First-principles data

Task: estimate the DD-r2SCAN result for a vacancy of C next to a vacancy of Si in 3C-SiC in F-43m (in its lowest form at each charge) (remark: not checked against measurements).
Answer: relaxation volume at charge +1, Fermi level at the top of the valence band 0.5 Å^3, charge-state +1 relaxation volume, Fermi level pinned to the conduction band edge 0.2 Å^3, biaxial strain coefficient of the defect formation energy ((001) plane, tensile positive), lowest value over all orientations, charge state +1, Fermi energy at the valence-band edge -25 meV/%, maximum dE_f/dε over defect orientations for biaxial tensile strain in the (001) plane, q = +1, EF at the VBM -1 meV/%, strain sensitivity of the defect formation energy under [110] uniaxial tensile stress, signed minimum over orientations (q = +1, Fermi level at VBM) -37 meV/% and formation energy change per unit tensile strain under [110] uniaxial stress, highest value over orientations, q = +1, EF at the valence band maximum 35 meV/%